Relaxed structures from a DFT study of randomly placed Ta atoms on Mo sites in Mo (Im-3m); 25.0 per 100 lattice sites

They can include metastable forms, forms that only their symmetry keeps from distorting, and reference structures, such as a clean host or a free molecule. Many lattices were held, and may come from another functional. Learned potentials proposed many of the starting structures, and made any amorphous part.

A periodic cell (150 Mo and 50 Ta atoms), relaxed in PBEsol with the lattice free:
200
Lattice="-3.1587 -6.3139 -12.6197 3.1533 -12.6142 6.3045 -14.2017 -1.5792 4.7296" pbc="T T T"
Ta -4.752 -7.877 -11.076
Mo -6.315 -9.492 -9.452
Ta -3.175 -9.534 -9.465
Mo -6.321 -6.297 -9.465
Mo -3.178 -6.287 -9.463
Mo -1.606 -14.208 -7.905
Mo -7.912 -11.067 -7.907
Mo -4.755 -11.095 -7.908
Mo -1.596 -11.065 -7.897
Mo -14.181 -7.901 -7.887
Ta -11.053 -7.904 -7.889
Mo -7.925 -7.905 -7.905
Mo -4.737 -7.912 -7.911
Mo -4.741 -4.735 -7.945
Mo -9.485 -12.596 -6.352
Mo -6.316 -12.605 -6.361
Mo -0.013 -18.91 -6.32
Mo -6.325 -15.774 -6.334
Mo -3.141 -15.778 -6.329
Mo -12.646 -12.613 -6.332
Mo -3.15 -12.623 -6.346
Ta -15.774 -9.457 -6.328
Mo -12.631 -9.484 -6.321
Mo -9.471 -9.47 -6.302
Ta -6.344 -9.496 -6.324
Mo -3.168 -9.488 -6.32
Mo -12.638 -6.314 -6.312
Mo -9.476 -6.313 -6.303
Ta -6.352 -6.336 -6.335
Ta -3.148 -6.294 -6.307
Ta -11.071 -14.174 -4.765
Ta -7.877 -14.193 -4.776
Ta -4.75 -14.224 -4.777
Mo -1.579 -14.227 -4.766
Mo -14.197 -11.071 -4.763
Mo -4.736 -11.055 -4.757
Mo -11.054 -11.037 -4.767
Mo -1.574 -11.041 -4.764
Mo -14.206 -7.867 -4.771
Mo -11.027 -7.895 -4.761
Mo -7.879 -17.358 -4.746
Mo -4.731 -17.361 -4.744
Mo -1.579 -17.348 -4.749
Mo -14.232 -14.192 -4.729
Mo -7.906 -11.032 -4.744
Mo -7.913 -7.899 -4.709
Ta -4.739 -7.931 -4.687
Mo -1.57 -7.896 -4.746
Mo -7.929 -4.756 -4.729
Ta -4.735 -4.75 -4.683
Mo -1.551 -4.715 -4.711
Mo -9.492 -18.927 -3.159
Mo -12.651 -15.792 -3.167
Mo -6.316 -15.827 -3.171
Mo -3.136 -15.8 -3.179
Mo -0.011 -15.769 -3.171
Mo -12.641 -12.605 -3.167
Ta -9.496 -12.562 -3.154
Mo -6.328 -12.589 -3.184
Ta -3.12 -12.625 -3.205
Mo 0.017 -12.625 -3.187
Ta -15.741 -9.476 -3.172
Ta -12.63 -9.48 -3.186
Mo -9.459 -9.461 -3.169
Mo -6.345 -9.455 -3.155
Mo -3.142 -9.455 -3.158
Mo -15.776 -6.305 -3.191
Ta -12.651 -6.321 -3.191
Mo -9.442 -6.32 -3.188
Mo -6.308 -18.919 -3.137
Ta -9.492 -15.814 -3.142
Mo -6.323 -6.318 -3.109
Ta -3.118 -6.305 -3.1
Ta -6.309 -3.158 -3.142
Mo -3.152 -3.144 -3.142
Mo -11.068 -17.376 -1.569
Mo -7.879 -17.382 -1.583
Mo -4.759 -17.368 -1.613
Mo -14.221 -17.332 -1.562
Ta -14.217 -14.207 -1.599
Mo -11.09 -14.187 -1.572
Ta -7.861 -14.178 -1.57
Ta -4.779 -14.215 -1.616
Mo -1.553 -14.194 -1.615
Mo -14.198 -11.082 -1.579
Mo -11.048 -11.038 -1.572
Mo -7.898 -11.015 -1.569
Ta -4.778 -11.023 -1.586
Ta -1.543 -11.025 -1.583
Mo -14.212 -7.905 -1.568
Ta -10.984 -7.91 -1.569
Mo -7.87 -7.891 -1.569
Mo -1.553 -7.852 -1.553
Ta -10.99 -4.76 -1.603
Mo -7.86 -4.755 -1.562
Mo -14.247 -4.731 -1.588
Mo -1.595 -1.596 -1.573
Mo -4.75 -7.87 -1.547
Mo -4.712 -4.723 -1.521
Mo -1.557 -4.712 -1.55
Mo -12.636 -18.92 -0.014
Mo -12.635 -15.782 0.001
Ta -9.499 -15.785 0.007
Mo -6.329 -15.803 0.013
Ta -3.159 -15.782 -0.002
Ta 0.002 -15.753 -0.027
Mo -12.603 -12.63 -0.013
Mo -9.491 -12.608 0.006
Mo -6.349 -12.612 0.033
Ta -3.13 -12.638 0.021
Mo 0.002 -12.632 -0.01
Mo -12.614 -9.48 -0.015
Mo -9.432 -9.486 0
Mo -6.33 -9.43 0.003
Ta -3.148 -9.405 0.035
Mo -0.009 -9.442 0.005
Ta -12.659 -6.297 0.009
Mo -9.413 -6.31 0.009
Mo -6.295 -6.316 0.027
Mo -3.159 -6.294 0.019
Mo -0.015 -6.292 0.026
Ta -9.472 -3.168 0.027
Mo -6.292 -3.192 0
Mo -3.147 -3.176 -0.015
Mo 0.01 -3.179 -0.018
Mo -11.098 -17.351 1.546
Mo -7.879 -17.357 1.547
Mo -11.039 -11.066 1.549
Ta -14.182 -11.036 1.531
Mo -11.071 -14.181 1.571
Mo -7.895 -14.17 1.565
Mo -4.766 -14.187 1.591
Mo -1.557 -14.176 1.599
Mo 1.571 -14.183 1.571
Mo -7.891 -11.047 1.568
Ta -4.778 -11.023 1.616
Mo -1.57 -11.023 1.605
Ta 1.557 -11.021 1.559
Mo -14.21 -7.882 1.597
Ta -11.016 -7.876 1.564
Mo -7.858 -7.881 1.565
Mo -4.736 -7.86 1.599
Mo -1.57 -7.857 1.599
Mo -7.865 -4.751 1.599
Mo -14.228 -4.739 1.601
Mo -11.037 -4.742 1.616
Mo -4.733 -4.738 1.59
Mo -1.591 -4.746 1.564
Ta -7.858 -1.569 1.602
Ta -4.723 -1.583 1.575
Mo -12.62 -15.761 3.133
Ta -9.491 -15.758 3.119
Mo -6.311 -15.767 3.135
Mo -12.602 -12.629 3.146
Mo -9.468 -12.62 3.14
Mo -6.306 -6.315 3.148
Mo -3.165 -6.31 3.144
Mo -0.017 -6.322 3.149
Mo -6.343 -12.607 3.16
Mo -3.157 -12.617 3.159
Mo -0.013 -12.625 3.151
Ta -12.607 -9.458 3.193
Ta -9.447 -9.476 3.166
Mo -6.325 -9.447 3.161
Mo -3.168 -9.433 3.167
Mo -0.018 -9.433 3.153
Mo -12.626 -6.299 3.169
Mo -9.449 -6.297 3.169
Mo -12.623 -3.167 3.169
Mo -9.483 -3.179 3.163
Mo -6.302 -3.195 3.171
Mo -11.072 -14.19 4.703
Mo -7.872 -14.172 4.699
Ta -4.728 -14.155 4.746
Mo -1.569 -14.171 4.743
Mo -11.051 -11.042 4.716
Mo -7.852 -11.037 4.716
Mo -4.727 -11.023 4.737
Ta -1.582 -11.028 4.738
Mo 1.559 -11.033 4.742
Mo -7.864 -7.859 4.715
Mo -4.727 -7.879 4.715
Mo -1.581 -7.896 4.713
Mo -11.06 -7.841 4.74
Mo -11.025 -4.732 4.719
Mo -7.887 -4.732 4.725
Ta -9.469 -15.769 6.294
Ta -9.469 -12.602 6.3
Mo -6.329 -12.6 6.302
Mo -3.157 -12.585 6.32
Mo 0.003 -12.607 6.294
Mo -12.636 -9.463 6.322
Ta -9.495 -9.469 6.283
Mo -6.317 -9.475 6.286
Mo -12.62 -6.328 6.297
Ta -11.095 -14.233 7.913
Mo -7.875 -14.193 7.907
Mo -11.082 -11.023 7.911
Mo -7.874 -11.033 7.883
Ta -9.465 -12.608 9.483

A periodic cell (150 Mo and 50 Ta atoms), relaxed in PBEsol with the lattice free:
200
Lattice="0.0139 -6.3212 -12.6321 -12.6254 -6.3014 3.162 -6.3096 12.6115 -6.2936" pbc="T T T"
Ta -7.904 4.734 -17.322
Mo -15.75 0.018 -15.759
Mo -9.473 3.148 -15.755
Mo -6.275 3.12 -15.764
Mo -12.64 3.155 -15.759
Mo -6.307 6.332 -15.775
Mo -6.298 -0.036 -15.742
Mo -17.348 -1.567 -14.181
Ta -14.141 -1.586 -14.232
Mo -11.022 -1.598 -14.195
Mo -7.898 -1.609 -14.204
Mo -4.738 -1.602 -14.192
Ta -11.025 1.547 -14.208
Mo -17.363 1.592 -14.187
Mo -14.2 1.567 -14.204
Mo -7.881 1.563 -14.195
Mo -4.722 1.559 -14.179
Mo -11.038 4.733 -14.206
Ta -7.884 4.717 -14.19
Ta -4.757 4.718 -14.151
Mo -15.756 -6.315 -12.603
Ta -12.587 -6.299 -12.603
Mo -9.475 -6.28 -12.627
Mo -6.289 -6.291 -12.629
Mo -3.164 -6.302 -12.633
Mo -0.012 -6.298 -12.613
Ta -15.757 -3.188 -12.597
Mo -12.588 -3.18 -12.613
Mo -9.448 -3.166 -12.628
Mo -6.313 -3.174 -12.63
Mo -3.146 -3.196 -12.636
Mo -9.433 -0.06 -12.62
Ta -15.776 0.015 -12.609
Mo -12.613 -0.027 -12.612
Ta -6.317 -0.009 -12.618
Mo -3.153 -0.004 -12.638
Mo -15.787 3.141 -12.614
Mo -9.446 3.126 -12.609
Mo -6.272 3.104 -12.591
Ta -12.675 3.164 -12.629
Mo -9.483 6.328 -12.645
Mo -6.289 6.301 -12.628
Mo -1.573 -4.751 -11.056
Mo -11.013 -4.736 -11.06
Mo -7.878 -4.736 -11.051
Mo -11.018 -1.599 -11.052
Mo -7.891 -1.616 -11.051
Ta -1.58 -1.612 -11.061
Ta -11.025 1.515 -11.053
Ta -11.011 4.76 -11.053
Mo -14.186 -7.9 -11.017
Mo -11.026 -7.897 -11.036
Ta -7.902 -7.859 -11.042
Mo -4.731 -7.883 -11.048
Mo -14.196 -4.753 -11.024
Mo -4.729 -4.752 -11.046
Mo -14.183 -1.582 -11.03
Ta -4.697 -1.629 -11.05
Mo -17.367 1.581 -11.032
Mo -14.219 1.564 -11.026
Mo -7.874 1.577 -11.04
Mo -4.701 1.579 -11.031
Mo -14.208 4.74 -11.027
Ta -7.855 4.741 -11.047
Mo -4.709 4.712 -11.027
Ta -7.881 7.858 -11.042
Mo -12.618 -9.462 -9.461
Mo -12.61 -6.301 -9.484
Mo -9.459 -6.296 -9.476
Mo -6.302 -6.295 -9.472
Mo -3.184 -6.299 -9.487
Ta -12.611 -3.163 -9.465
Mo -9.467 -3.166 -9.49
Mo -6.327 -3.181 -9.469
Mo -3.163 -3.198 -9.471
Mo -15.746 -0.013 -9.454
Mo -9.443 -0.042 -9.456
Mo -3.148 0.027 -9.46
Mo -15.773 3.144 -9.487
Ta -12.64 3.13 -9.461
Mo -3.151 3.151 -9.466
Mo -12.61 6.307 -9.457
Mo -9.48 -9.446 -9.447
Mo -15.745 -3.174 -9.433
Mo -12.628 -0.049 -9.445
Ta -6.312 -0.003 -9.449
Ta -9.417 3.14 -9.399
Mo -6.273 3.128 -9.442
Mo -9.451 6.301 -9.436
Mo -6.279 6.27 -9.443
Ta -6.32 9.483 -9.437
Mo -11.045 -7.914 -7.915
Mo -7.895 -7.892 -7.927
Mo -4.747 -4.755 -7.916
Mo -14.213 -4.729 -7.886
Mo -11.03 -4.733 -7.923
Mo -7.852 -4.737 -7.923
Mo -1.58 -4.749 -7.918
Mo -14.197 -1.579 -7.872
Mo -11.047 -1.566 -7.893
Mo -7.898 -1.592 -7.899
Mo -4.735 -1.597 -7.897
Ta -1.572 -1.583 -7.899
Ta -17.33 1.558 -7.909
Mo -14.201 1.556 -7.866
Mo -4.709 1.589 -7.881
Mo -17.348 4.734 -7.89
Ta -14.191 4.724 -7.869
Mo -7.87 4.714 -7.869
Mo -4.72 4.697 -7.902
Ta -11.02 7.873 -7.88
Mo -7.907 7.869 -7.875
Ta -11.038 1.531 -7.834
Mo -7.878 1.58 -7.846
Mo -11.036 4.74 -7.847
Mo -6.314 -6.299 -6.35
Ta -9.457 -3.128 -6.355
Mo -12.601 -9.477 -6.322
Ta -12.593 -6.295 -6.334
Ta -9.461 -6.335 -6.349
Ta -3.214 -3.168 -6.34
Mo -12.636 -3.136 -6.313
Mo -6.31 -3.138 -6.323
Mo -15.724 -0.036 -6.32
Mo -12.615 -0.011 -6.282
Mo -9.457 -0.016 -6.278
Ta -6.317 0.002 -6.305
Mo -3.182 0.007 -6.298
Mo -12.599 3.137 -6.268
Mo -9.449 3.137 -6.256
Mo -6.314 3.131 -6.3
Mo -3.148 3.124 -6.324
Mo -15.738 3.156 -6.312
Ta -15.755 6.342 -6.306
Mo -12.617 6.288 -6.285
Mo -9.448 6.258 -6.292
Ta -6.31 6.283 -6.301
Mo -9.47 9.483 -6.312
Ta -6.304 9.456 -6.295
Mo -14.191 -1.575 -4.755
Ta -17.297 1.583 -4.772
Mo -11.042 -7.911 -4.73
Mo -14.212 -4.723 -4.73
Ta -11.023 -4.724 -4.692
Ta -7.853 -4.719 -4.723
Mo -4.743 -4.731 -4.733
Mo -7.887 -1.566 -4.709
Mo -4.741 -1.577 -4.714
Mo -11.043 -1.544 -4.731
Ta -1.586 -1.548 -4.743
Mo -14.153 1.583 -4.733
Mo -11.037 1.582 -4.712
Mo -7.905 1.587 -4.697
Mo -4.747 1.557 -4.717
Mo -1.582 1.553 -4.72
Mo -14.165 4.72 -4.718
Mo -11.032 4.706 -4.706
Mo -7.901 4.708 -4.707
Ta -4.75 4.687 -4.706
Ta -17.328 4.772 -4.696
Mo -14.204 7.898 -4.698
Ta -11.031 7.854 -4.703
Ta -7.926 7.881 -4.678
Mo -4.733 7.865 -4.701
Mo -12.603 -9.45 -3.18
Mo -9.476 -3.122 -3.15
Mo -6.305 -3.134 -3.161
Mo -3.171 -3.131 -3.165
Ta -15.753 0.004 -3.173
Mo -9.472 0.032 -3.152
Mo -6.307 0.01 -3.167
Mo -12.58 3.141 -3.155
Mo -12.613 6.285 -3.154
Mo -12.621 -6.28 -3.147
Mo -9.466 -6.315 -3.144
Ta -12.619 -3.14 -3.143
Mo -12.601 0.015 -3.149
Mo -3.175 0.009 -3.13
Mo -9.458 3.143 -3.133
Mo -6.331 3.13 -3.131
Ta -3.172 3.105 -3.106
Mo -15.738 3.151 -3.124
Mo -9.458 6.25 -3.122
Mo -11.048 -4.714 -1.553
Mo -7.873 -4.721 -1.598
Ta -14.203 -1.576 -1.558
Mo -11.029 -1.558 -1.565
Mo -4.738 -1.57 -1.587
Ta -7.908 -1.541 -1.581
Mo -1.606 -1.55 -1.571
Mo -14.17 1.595 -1.574
Mo -11.017 1.6 -1.582
Mo -7.883 1.59 -1.564
Mo -1.583 1.566 -1.552
Mo -4.742 1.549 -1.548
Mo -12.634 -6.275 0.001
Mo -12.641 -3.132 0.018
Mo -9.487 -3.139 0.006
Ta -6.315 -3.141 0.007
Ta -11.077 -4.697 1.611

A periodic cell (150 Mo and 50 Ta atoms), relaxed in PBEsol with the lattice free:
200
Lattice="-0.0027 12.6171 6.3153 0.0042 6.2985 -12.6105 -15.7894 0.0006 0.0055" pbc="T T T"
Mo -9.496 6.306 -12.596
Mo -3.13 6.306 -12.578
Ta -4.776 7.834 -11.023
Mo -14.167 7.905 -11.035
Mo -11.051 7.875 -11.011
Mo -7.901 7.864 -11.001
Mo -1.567 7.871 -11.03
Ta -15.77 6.292 -9.5
Mo -12.622 6.331 -9.464
Mo -15.768 9.471 -9.454
Mo -12.609 9.464 -9.473
Ta -15.739 12.583 -9.453
Mo -9.446 6.319 -9.447
Mo -6.33 6.287 -9.415
Mo -3.181 6.289 -9.439
Mo -9.462 9.447 -9.447
Mo -6.351 9.44 -9.42
Ta -3.15 9.462 -9.436
Mo -6.351 12.594 -9.448
Ta -3.171 12.585 -9.447
Mo -14.21 4.723 -7.86
Mo -7.864 4.746 -7.874
Mo -4.748 4.723 -7.876
Ta -1.612 4.708 -7.859
Ta -11.049 4.755 -7.866
Ta -14.164 7.877 -7.875
Mo -11.033 7.887 -7.87
Mo -7.891 7.88 -7.87
Mo -4.757 7.858 -7.865
Mo -14.168 11.017 -7.89
Ta -11.01 11.017 -7.909
Mo -7.894 11.028 -7.883
Mo -14.171 14.203 -7.862
Mo -11.022 14.189 -7.909
Mo -7.897 14.172 -7.888
Ta -1.585 7.851 -7.845
Mo -4.769 11.02 -7.848
Mo -1.57 11.031 -7.838
Mo -4.765 14.177 -7.844
Ta -1.566 14.189 -7.808
Mo -12.677 3.177 -6.274
Mo -9.444 3.164 -6.314
Mo -6.305 3.18 -6.328
Mo -3.173 3.169 -6.288
Mo -0.01 3.156 -6.255
Mo -15.783 6.302 -6.271
Mo -12.62 6.33 -6.283
Mo -9.44 6.336 -6.299
Mo -6.321 6.313 -6.297
Mo -3.199 6.303 -6.27
Mo -9.454 9.444 -6.297
Mo -6.32 9.439 -6.303
Mo -3.155 9.449 -6.29
Ta -15.781 9.493 -6.255
Mo -12.618 9.46 -6.286
Mo -15.78 12.598 -6.293
Ta -12.615 12.619 -6.313
Mo -9.453 12.607 -6.31
Mo -6.334 12.592 -6.329
Mo -3.154 12.594 -6.292
Mo -9.477 15.741 -6.313
Mo -6.334 15.727 -6.285
Mo -15.776 15.789 -6.275
Mo -12.623 15.775 -6.335
Mo -3.168 15.761 -6.257
Mo -6.339 18.883 -6.235
Mo -11.036 10.996 -4.764
Mo -7.857 11.017 -4.763
Mo -11.043 14.212 -4.755
Mo -7.858 14.18 -4.756
Mo -14.211 4.717 -4.717
Ta -11.058 4.732 -4.724
Mo -1.585 4.719 -4.738
Mo -7.895 4.757 -4.744
Mo -4.723 4.758 -4.749
Mo -14.18 7.874 -4.72
Mo -11.048 7.862 -4.728
Mo -7.886 7.869 -4.745
Mo -4.746 7.886 -4.735
Mo -1.597 7.885 -4.711
Mo -14.226 11.032 -4.706
Ta -4.728 11.032 -4.719
Mo -1.598 11.045 -4.697
Ta -14.251 14.23 -4.713
Ta -4.735 14.178 -4.709
Mo -1.593 14.183 -4.703
Mo -14.181 17.341 -4.722
Mo -7.886 17.344 -4.72
Mo -4.745 17.322 -4.703
Mo -1.595 17.317 -4.703
Ta -11.056 17.372 -4.732
Ta -6.307 3.246 -3.161
Mo -3.131 3.18 -3.151
Ta -15.776 6.282 -3.158
Mo -6.316 6.327 -3.157
Mo -3.168 6.313 -3.168
Mo -15.784 9.443 -3.16
Ta -9.472 9.455 -3.158
Mo -3.16 9.463 -3.159
Ta -12.593 12.568 -3.186
Ta -9.45 12.588 -3.162
Ta -9.412 15.746 -3.172
Mo -12.637 15.786 -3.155
Mo -12.682 3.14 -3.121
Mo -9.474 3.171 -3.118
Mo -0.003 3.161 -3.136
Mo -12.652 6.322 -3.138
Mo -9.46 6.347 -3.149
Mo -12.615 9.431 -3.138
Mo -6.323 9.445 -3.145
Mo -6.325 12.611 -3.15
Mo -3.161 12.601 -3.134
Mo -0.024 12.589 -3.147
Mo -6.315 15.778 -3.132
Mo -3.188 15.769 -3.135
Mo -0.021 15.79 -3.148
Ta -7.903 1.54 -1.565
Mo -14.195 1.598 -1.571
Mo -11.068 1.568 -1.567
Ta -4.733 1.552 -1.574
Mo -1.556 1.584 -1.6
Mo -14.197 4.721 -1.56
Mo -7.912 4.75 -1.567
Mo -1.555 4.726 -1.607
Ta -11.074 4.751 -1.583
Mo -4.748 4.75 -1.598
Mo -14.192 7.881 -1.567
Mo -11.055 7.867 -1.558
Mo -7.901 7.857 -1.58
Mo -4.752 7.887 -1.617
Ta -1.581 7.921 -1.59
Ta -14.215 10.999 -1.553
Mo -7.867 11.017 -1.585
Mo -4.727 11.043 -1.587
Mo -1.593 11.043 -1.578
Ta -14.228 14.206 -1.557
Mo -7.856 14.196 -1.566
Mo -4.737 14.194 -1.573
Ta -1.606 14.208 -1.57
Mo -11.065 10.996 -1.548
Ta -11.083 14.226 -1.524
Ta -15.759 0.035 0.023
Mo -12.639 0.018 -0.011
Mo -15.765 3.158 0.003
Mo -12.643 3.157 0.016
Mo -6.355 3.172 0.004
Ta -3.099 3.171 -0.006
Mo -15.761 6.287 -0.005
Mo -12.631 6.317 0.015
Mo -9.477 6.31 0.017
Mo -6.352 6.332 -0.009
Ta -3.19 6.286 -0.031
Mo -12.611 9.426 0.025
Mo -9.483 9.432 0.004
Ta -6.348 9.44 -0.021
Mo -15.765 9.473 0.009
Mo -3.183 9.47 -0.026
Ta -9.458 12.548 -0.01
Mo -12.639 12.582 0.044
Mo -6.321 12.602 -0.04
Mo -3.155 12.614 -0.009
Ta -9.498 3.157 0.059
Ta -0.027 12.602 0.078
Ta -1.541 7.898 1.52
Mo -14.181 4.722 1.563
Mo -11.065 4.747 1.584
Mo -7.919 4.739 1.601
Ta -4.831 4.709 1.582
Mo -1.538 4.722 1.566
Mo -14.151 7.876 1.567
Mo -11.044 7.891 1.576
Mo -7.932 7.861 1.586
Mo -4.78 7.878 1.57
Mo -14.175 11.037 1.597
Mo -11.061 11.017 1.614
Mo -7.904 11.015 1.602
Ta -4.746 11.073 1.572
Mo -1.583 11.06 1.588
Mo -14.213 14.203 1.623
Ta -11.071 14.198 1.618
Ta -7.9 14.199 1.591
Ta -4.723 14.195 1.57
Mo -1.587 14.213 1.601
Mo -12.614 6.326 3.145
Mo -9.461 6.313 3.146
Mo -9.499 9.427 3.148
Mo -6.35 9.409 3.141
Ta -3.172 9.433 3.145
Ta -15.718 9.478 3.158
Mo -12.607 9.471 3.151
Mo -15.765 12.641 3.188
Mo -12.642 12.604 3.194
Mo -9.519 12.571 3.161
Mo -6.339 12.608 3.153
Mo -3.119 12.631 3.152
Mo -11.05 11.029 4.743
Ta -7.909 11.017 4.745
Mo -14.175 11.066 4.736
Ta -4.765 11.047 4.751
Ta -1.594 11.057 4.77
